Computed values

Task: estimate the r²SCAN result for the (110) surface of AlPd2Y3 (P4/mmm, No. 123) (4.9 Å film).
Answer: vacuum work function 3.03 eV

Task: estimate the HSE06 result for the (110) surface of Ir8In (I4/mmm) (11.6 Å film).
Answer: vacuum work function 5.50 eV

Task: estimate the r²SCAN result for the (010) surface of Pt2Hf3Sc (Pmc2_1, No. 26) (8.1 Å film).
Answer: vacuum work function 3.62 eV

Q: What does LDA give for the (010) surface of Mo3Ti (P2_1/m, No. 11) (6.6 Å film)?
A: The vacuum work function is 4.48 eV.

Task: estimate the r²SCAN+SOC result for the (11-20) surface of In2TaTi3 (P-3m1, No. 164) (9.3 Å film).
Answer: vacuum work function 4.55 eV

Task: estimate the r²SCAN+D3(BJ) result for the (111) surface of bcc V (16.2 Å film).
Answer: vacuum work function 3.86 eV
When V (bcc, Im-3m) is measured, the work function is 4.3 eV (photoelectric emission).

Q: What does LDA give for a (001)-oriented film of NiPd2 (about 12 Å thick ({110} on the underlying cubic axes), with Cu for the outermost Pd)?
A: The vacuum work function is 4.74 eV.

Q: What does r²SCAN give for the (110) surface of AuPdZr4 (P4/mmm, No. 123) (4.7 Å film)?
A: The vacuum work function is 3.91 eV.

Q: What does r²SCAN give for the (100) surface of AuRhZr (I4mm, No. 107) (8.5 Å film)?
A: The vacuum work function is 3.86 eV.

Task: estimate the r²SCAN result for a (001)-oriented film of ScGe (about 10 Å thick, with Zr for the outermost Sc).
Answer: vacuum work function 3.52 eV

Task: estimate the HSE06 result for the (100) surface of Cu4Pd4Mn (I4/mmm, No. 139) (7.9 Å film).
Answer: vacuum work function 4.60 eV

Task: estimate the r²SCAN result for the (110) surface of GaCuAuSc (F-43m, No. 216) (11.2 Å film).
Answer: vacuum work function 4.06 eV

Task: estimate the r²SCAN result for the (100) surface of AuMg2BaSi (I4mm, No. 107) (9.1 Å film).
Answer: vacuum work function 3.16 eV

Task: estimate the PBEsol result for the neutral V_Se defect in a sheet of ScSeCl (36-atom cell).
Answer: vacuum work function 4.66 eV

Q: What does LDA give for the (0001) surface of BiGa3 (P6_3/mmc, No. 194) (6.9 Å film)?
A: The vacuum work function is 4.36 eV.

Q: What does TASK give for the (001) surface of Ta2NiSi2 (C2/m) (8.0 Å film)?
A: The vacuum work function is 3.69 eV.

Task: estimate the MS1 result for the (100) surface of MoSc2Si2 (P4/mbm, No. 127) (10.0 Å film).
Answer: vacuum work function 3.63 eV

Q: What does r²SCAN give for a (10-10)-oriented film of Ga6RhSr2 (about 10 Å thick (on the ordered crystal's own axes), with Al for the outermost Ga)?
A: The vacuum work function is 2.72 eV.

Task: estimate the PBEsol result for a (100)-oriented film of Ga2Mo2Hf (about 10 Å thick (on the ordered crystal's own axes), with Al for the outermost Ga).
Answer: vacuum work function 4.42 eV

Q: What does PBEsol give for the (100) surface of Ta4CS5 (C2/m) (14.6 Å film)?
A: The vacuum work function is 4.18 eV.

Q: What does PBEsol give for the (11-20) surface of ZnRh4Zr2Sc (R-3m, No. 166) (9.0 Å film)?
A: The vacuum work function is 4.17 eV.

Q: What does PBEsol give for the (11-20) surface of Al2NiPd3Zr2 (P3m1, No. 156) (6.3 Å film)?
A: The vacuum work function is 4.42 eV.

Q: What does MS2 give for the Br_Te defect (next to 1 In and 2 Sb) in a sheet of InBiSb2Te6 (1 in 12) (remark: doubtful)?
A: The vacuum work function is 4.46 eV.

Q: What does PBEsol give for a (100)-oriented film of ZnAgHf (about 8 Å thick (on the ordered crystal's own axes), with Cu for the outermost Ag)?
A: The vacuum work function is 3.92 eV.